β-gallium oxide, Sr(Ga) center, octahedral Ga site, charge -1 by HSE06 hybrid DFT → distance between Sr and its nearest O neighbour 2.25 angstrom, bond-stretching force constant k between Sr and its nearest O neighbor 8.1 eV/Å², Sr–O distance (2nd to 3rd nearest O atoms) 2.29 angstrom, Sr–O stretching force constant for the 2nd to 3rd nearest O atoms 6.9 eV/Å², d(Sr–O) for the 4th–6th nearest O atoms 2.40 angstrom, radial spring constant between strontium and the 4th to 6th closest oxygen atoms 4.0 eV/Å²